compound & case & method & remark & armchair lattice parameter a$_{ac}$ [Å] & a$_{zigzag}$ [Å] & height difference h between the uppermost and lowermost atomic planes [Å] & polar metal displacement (armchair direction) [Å] & in-plane 2D electric polarization [pC/m] & metal-ion effective charge averaged over its polar off-centering [e] \\
\hline
single layer of SnS-type GeSe & at +2% strain along the zigzag axis with the other axis held, relaxed from a polar start & r2SCAN+rVV10 & not checked against measurements & 4.616 & 3.848 & 2.58 & 0.588 & 474 & 4.5 \\
single layer of SnS-type GeS & at -4% biaxial strain, relaxed from a polar start & LDA & not checked against measurements & 3.806 & 3.566 & 2.41 & 0.206 & 314 & 6.5 \\